Simulation summary

the gas-phase protolysis SnCl4 + (CH3)3CNH2 → Sn((CH3)3CNH)Cl3 + HCl | ωB97M-V//ωB97X-D3(BJ) | Eckart tunneling factor at the highest transition state (100 °C) 1 | Eckart tunneling factor at the highest transition state (200 °C) 1 | Eckart tunneling factor at the highest transition state (300 °C) 1 | Eckart tunneling factor at the highest transition state (400 °C) 1
gas-phase protolysis Ru(MeCp)2 + CH3OH → Ru(CH3O)(MeCp) + MeCpH, MeCpH: 1-methylcyclopentadiene | ωB97M-V//ωB97X-D3(BJ) | Eckart tunneling factor at the highest transition state (100 °C) 1 | Eckart tunneling factor at the highest transition state (200 °C) 1 | Eckart tunneling factor at the highest transition state (300 °C) 1 | Eckart tunneling factor at the highest transition state (400 °C) 1
gas-phase protolysis WH2Cp2 + CH3CH2OH → WH(CH3CH2O)Cp2 + H2 | ωB97M-V//ωB97X-D3(BJ) | Eckart tunneling factor at the highest transition state (100 °C) 4.8 | Eckart tunneling factor at the highest transition state (200 °C) 2.3 | Eckart tunneling factor at the highest transition state (300 °C) 1.7 | Eckart tunneling factor at the highest transition state (400 °C) 1.5
the gas-phase protolysis MnCp2 + CH3C(O)OH → Mn(CH3C(O)O)Cp + CpH | ωB97M-V//ωB97X-D3(BJ) | Eckart tunneling factor at the highest transition state (100 °C) 1 | Eckart tunneling factor at the highest transition state (200 °C) 1 | Eckart tunneling factor at the highest transition state (300 °C) 1 | Eckart tunneling factor at the highest transition state (400 °C) 1